DFT results

According to transition-state theory with Eckart tunneling on PBE0-D3(BJ)//ωB97X-D3(BJ), the gas-phase protolysis of bis(ethylene)(cyclopentadienyl)rhodium(I) with CH3CH2OH to Rh(CH3CH2O)(C2H4)2 + CpH (remark: the same calculation in ωB97M-V missed its lab check on rates) has a log10(k∞/cm³ molecule⁻¹ s⁻¹) at 100 °C of -33.4, a log10(k∞/cm³ molecule⁻¹ s⁻¹) at 200 °C of -29.7, a log10(k∞/cm³ molecule⁻¹ s⁻¹) at 300 °C of -27.2 and a log10(k∞/cm³ molecule⁻¹ s⁻¹) at 400 °C of -25.5.
According to transition-state theory with Eckart tunneling on PBE0-D3(BJ)//ωB97X-D3(BJ), the protonolysis reaction AlF3 + CH3C(O)OH → Al(CH3C(O)O)F2 + HF in the gas phase (remark: the same calculation in ωB97M-V missed its lab check on rates; in ωB97M-V at 300 °C it's limited by collisions, so only an upper bound; overstated, as the saddle lies below the reactants; the pair may be trapped as a complex) has a log10(k∞/cm³ molecule⁻¹ s⁻¹) at 100 °C of -9.4, a log10(k∞/cm³ molecule⁻¹ s⁻¹) at 200 °C of -9.4, a log10(k∞/cm³ molecule⁻¹ s⁻¹) at 300 °C of -9.7 and a log10(k∞/cm³ molecule⁻¹ s⁻¹) at 400 °C of -10.1.
At the transition-state theory with Eckart tunneling on ωB97M-V//ωB97X-D3(BJ) level, the gas-phase ligand-exchange reaction WO2Cl2 + SiH2Cl2 → WH(O)2Cl + SiHCl3 (remark: not checked against measurements) shows a log10(k∞/cm³ molecule⁻¹ s⁻¹) at 100 °C of -30.1, a log10(k∞/cm³ molecule⁻¹ s⁻¹) at 200 °C of -27.0, a log10(k∞/cm³ molecule⁻¹ s⁻¹) at 300 °C of -24.9 and a log10(k∞/cm³ molecule⁻¹ s⁻¹) at 400 °C of -23.4.
According to transition-state theory with Eckart tunneling on PBE0-D3(BJ)//ωB97X-D3(BJ), the gas-phase protolysis AlH(CH3)2 + (CH3)3CNH2 → AlH((CH3)3CNH)(CH3) + CH4 (remark: the same calculation in ωB97M-V missed its lab check on rates) has a log10(k∞/cm³ molecule⁻¹ s⁻¹) at 100 °C of -15.9, a log10(k∞/cm³ molecule⁻¹ s⁻¹) at 200 °C of -15.8, a log10(k∞/cm³ molecule⁻¹ s⁻¹) at 300 °C of -15.7 and a log10(k∞/cm³ molecule⁻¹ s⁻¹) at 400 °C of -15.6.
At the transition-state theory with Eckart tunneling on r2SCAN-D4//ωB97X-D3(BJ) level, the gas-phase addition W((CH3)3CN)2(N(CH3)2)2 + NH3 → W((CH3)3CNH)((CH3)3CN)(N(CH3)2)2(NH2) (remark: not checked against measurements; may be far slower at low pressure) shows a log10(k∞/cm³ molecule⁻¹ s⁻¹) at 100 °C of -25.4, a log10(k∞/cm³ molecule⁻¹ s⁻¹) at 200 °C of -23.2, a log10(k∞/cm³ molecule⁻¹ s⁻¹) at 300 °C of -21.7 and a log10(k∞/cm³ molecule⁻¹ s⁻¹) at 400 °C of -20.6.
At the transition-state theory with Eckart tunneling on PBE0-D3(BJ)//ωB97X-D3(BJ) level, the silylation Pt(acac)2 + SiHCl3 → Pt(SiCl3)(acac) + acacH in the gas phase (Hacac: acetylacetone (enol), acac: acetylacetonate) (remark: not checked against measurements) shows a log10(k∞/cm³ molecule⁻¹ s⁻¹) at 100 °C of -28.6, a log10(k∞/cm³ molecule⁻¹ s⁻¹) at 200 °C of -25.7, a log10(k∞/cm³ molecule⁻¹ s⁻¹) at 300 °C of -23.8 and a log10(k∞/cm³ molecule⁻¹ s⁻¹) at 400 °C of -22.4.
According to transition-state theory with Eckart tunneling on ωB97M-V//ωB97X-D3(BJ), the reaction HfI4(g) + SiH2Cl2(g) → Hf(SiHCl2)I3(g) + HI(g) (remark: not checked against measurements) has a log10(k∞/cm³ molecule⁻¹ s⁻¹) at 100 °C of -39.2, a log10(k∞/cm³ molecule⁻¹ s⁻¹) at 200 °C of -33.9, a log10(k∞/cm³ molecule⁻¹ s⁻¹) at 300 °C of -30.4 and a log10(k∞/cm³ molecule⁻¹ s⁻¹) at 400 °C of -28.0.
At the transition-state theory with Eckart tunneling on PBE0-D3(BJ)//ωB97X-D3(BJ) level, the gas-phase ligand exchange Ni(tmeda)Cl2 + SiH2I2 → Ni(tmeda)ClI + SiH2ClI (tmeda: tetramethylethylenediamine) (remark: not checked against measurements) shows a log10(k∞/cm³ molecule⁻¹ s⁻¹) at 100 °C of -20.8, a log10(k∞/cm³ molecule⁻¹ s⁻¹) at 200 °C of -20.0, a log10(k∞/cm³ molecule⁻¹ s⁻¹) at 300 °C of -19.4 and a log10(k∞/cm³ molecule⁻¹ s⁻¹) at 400 °C of -18.9.
At the transition-state theory with Eckart tunneling on r2SCAN-D4//ωB97X-D3(BJ) level, the gas-phase abstraction reaction of B(CH3)3 with NH2 to give B(CH2)(CH3)2 and NH3 shows a log10(k∞/cm³ molecule⁻¹ s⁻¹) at 100 °C of -13.2, a log10(k∞/cm³ molecule⁻¹ s⁻¹) at 200 °C of -13.1, a log10(k∞/cm³ molecule⁻¹ s⁻¹) at 300 °C of -13.0 and a log10(k∞/cm³ molecule⁻¹ s⁻¹) at 400 °C of -12.8.
At the transition-state theory with Eckart tunneling on PW6B95-D3(BJ)//ωB97X-D3(BJ) level, the gas-phase proton-transfer reaction Ti(OH)2I2 + H2O → Ti(OH)3I + HI (remark: the same calculation in ωB97M-V missed its lab check on rates) shows a log10(k∞/cm³ molecule⁻¹ s⁻¹) at 100 °C of -17.1, a log10(k∞/cm³ molecule⁻¹ s⁻¹) at 200 °C of -16.4, a log10(k∞/cm³ molecule⁻¹ s⁻¹) at 300 °C of -15.8 and a log10(k∞/cm³ molecule⁻¹ s⁻¹) at 400 °C of -15.5.
At the transition-state theory with Eckart tunneling on PW6B95-D3(BJ)//ωB97X-D3(BJ) level, the gas-phase abstraction MoCp2Cl2 + CH3 → MoCp2Cl + CH3Cl (remark: not checked against measurements) shows a log10(k∞/cm³ molecule⁻¹ s⁻¹) at 100 °C of -18.0, a log10(k∞/cm³ molecule⁻¹ s⁻¹) at 200 °C of -17.1, a log10(k∞/cm³ molecule⁻¹ s⁻¹) at 300 °C of -16.4 and a log10(k∞/cm³ molecule⁻¹ s⁻¹) at 400 °C of -16.0.
According to transition-state theory with Eckart tunneling on r2SCAN-D4//ωB97X-D3(BJ), the gas-phase proton-transfer reaction GaClF2 + HCl → GaCl2F + HF (remark: the same calculation in ωB97M-V missed its lab check on rates; overstated, as the saddle lies below the reactants) has a log10(k∞/cm³ molecule⁻¹ s⁻¹) at 100 °C of -9.4, a log10(k∞/cm³ molecule⁻¹ s⁻¹) at 200 °C of -9.4, a log10(k∞/cm³ molecule⁻¹ s⁻¹) at 300 °C of -9.6 and a log10(k∞/cm³ molecule⁻¹ s⁻¹) at 400 °C of -9.9.
According to transition-state theory with Eckart tunneling on ωB97M-V//ωB97X-D3(BJ), the gas-phase ligand-exchange reaction SiH2ClCH3 + SiH4 → SiH3Cl + SiH3CH3 (remark: not checked against measurements) has a log10(k∞/cm³ molecule⁻¹ s⁻¹) at 100 °C of -52.0, a log10(k∞/cm³ molecule⁻¹ s⁻¹) at 200 °C of -43.9, a log10(k∞/cm³ molecule⁻¹ s⁻¹) at 300 °C of -38.6 and a log10(k∞/cm³ molecule⁻¹ s⁻¹) at 400 °C of -34.9.
According to transition-state theory with Eckart tunneling on PW6B95-D3(BJ)//ωB97X-D3(BJ), the gas-phase abstraction Ru(acac)2(CO)2 + CH3 → Ru(CH3C(O)CHC(CH2)O)(acac)(CO)2 + CH4 (acac: acetylacetonate) (remark: not checked against measurements) has a log10(k∞/cm³ molecule⁻¹ s⁻¹) at 100 °C of -16.7, a log10(k∞/cm³ molecule⁻¹ s⁻¹) at 200 °C of -16.1, a log10(k∞/cm³ molecule⁻¹ s⁻¹) at 300 °C of -15.7 and a log10(k∞/cm³ molecule⁻¹ s⁻¹) at 400 °C of -15.3.
At the transition-state theory with Eckart tunneling on ωB97M-V//ωB97X-D3(BJ) level, the gas-phase proton-transfer reaction Ta(CH3)3Cl2 + HBr → Ta(CH3)2BrCl2 + CH4 (remark: this method missed its lab check on rates) shows a log10(k∞/cm³ molecule⁻¹ s⁻¹) at 100 °C of -18.5, a log10(k∞/cm³ molecule⁻¹ s⁻¹) at 200 °C of -17.4, a log10(k∞/cm³ molecule⁻¹ s⁻¹) at 300 °C of -16.7 and a log10(k∞/cm³ molecule⁻¹ s⁻¹) at 400 °C of -16.1.
According to transition-state theory with Eckart tunneling on r2SCAN-D4//ωB97X-D3(BJ), the gas-phase abstraction Ru(acac)3 + OH → Ru(CH3C(O)CHC(CH2)O)(acac)2 + H2O (acac: acetylacetonate) (remark: not checked against measurements; overstated, as the saddle lies below the reactants) has a log10(k∞/cm³ molecule⁻¹ s⁻¹) at 100 °C of -9.3, a log10(k∞/cm³ molecule⁻¹ s⁻¹) at 200 °C of -9.3, a log10(k∞/cm³ molecule⁻¹ s⁻¹) at 300 °C of -9.7 and a log10(k∞/cm³ molecule⁻¹ s⁻¹) at 400 °C of -10.1.